DFT results

r2SCAN+rVV10 predicts that a (013)-oriented VAgCs2S4 surface in Fddd (remark: perhaps lowered by a distortion) has a surface energy of 0.25 J/m².
r2SCAN gives Al24Ge5TcO48 in P2/m (remark: the magnetic order is undecided) a net moment of 0.04 μB per atom.
r2SCAN+U, scaled to measurement gives CaCdBeSeO4F4 in I-4m2 an energy of Mn²⁺'s emission from r2SCAN+U of 2.64 eV.
r2SCAN predicts that Os2Fe2Sc6CsTe2 in P4/mmm (remark: the magnetic order is undecided) has a largest atomic moment of 2.53 μB, a magnetisation of 0.00 T, a size of the spin polarisation at Fermi level of 0.00 % and a lead of parallel spins over the best other order of -1 meV per magnetic atom.
r2SCAN predicts that RbCuPdSe5 in P21/m has a density of 5.21 g/cm³, an energy above competing phases of -15 meV/atom and a cohesive energy of 3.18 eV/atom.
the study of adsorption in HSE06 (starting from r2SCAN+rVV10's structures) gives the (010) surface of NiPdP4 in P21/c an adsorption energy of CO by HSE06 of -0.30 eV.
the study of a defect in HSE06 (with r2SCAN+rVV10's lattice and size correction) predicts that a chlorine vacancy defect (VCl) in ScSeCl in Pmmn has a defect's donor level by HSE06, below the conduction-band bottom of 0.33 eV and a distance of the anion vacancy's deepest level from a band edge, by HSE06 of 0.33 eV.
r2SCAN gives CdRe4Mo8Sb2 in I4/mmm a net moment of 0.00 μB per atom.
r2SCAN+rVV10 gives GaOF in Pnma a calculated band gap of 3.80 eV.
r2SCAN gives Ba20Bi3Sc8O28 in P4/mmm a bulk modulus of 71 GPa.
r2SCAN, against HSE06's band edges gives an oxygen vacancy defect (VO) in Sn2TiO6 in Cmm2 a O vacancy's donor level below the conduction-band bottom of 0.81 eV and a defect's deepest level, from the nearer band edge of 0.81 eV.
HSE06 gives Sn2AlBiO8 in Immm a calculated least direct gap of 1.65 eV.
r2SCAN predicts that a (100)-oriented Ir3Pb3O11 surface in Pn-3 has a surface energy of 0.82 J/m².
the study of adsorption in HSE06 (starting from r2SCAN+rVV10's structures) predicts that the (102) surface of ZrCuSiAs-type LaZnAsO in P4/nmm has an adsorption energy of C by HSE06 of 5.58 eV.
r2SCAN predicts that NbKO2 in P-6m2 has an energy of formation of -2.33 eV per atom.
r2SCAN gives Fe in Pmmm a net moment of 2.68 μB per atom. As measured, Fe (bcc, Im-3m) has a saturation moment per atom of 2.2 μB.
r2SCAN+rVV10 predicts that a (211)-oriented chalcopyrite MgGeSb2 surface has a surface energy of 0.69 J/m².
r2SCAN gives a (110)-oriented Mo3Ta2Mg2N8 surface in Cmcm a work function of 4.16 eV.
r2SCAN predicts that barium metatantalate in P-31m has an energy of formation of -3.27 eV per atom.
r2SCAN gives Co5Ge in P-62m a calculated band gap of 0.00 eV.
r2SCAN gives ZnMn16Ca7As16 in P3m1 a volume of 21.4 Å³ per atom.
r2SCAN gives CaCs2SiO4 in Pca21 a net moment of 0.00 μB per atom.
r2SCAN gives TiHf2N in P63/mmc a volume of 16.1 Å³ per atom.
r2SCAN predicts that Zn3Ru in P63/mmc has a density of 9.21 g/cm³, a cohesive energy of 2.81 eV/atom and a states at Fermi level of 0.388 per eV per atom.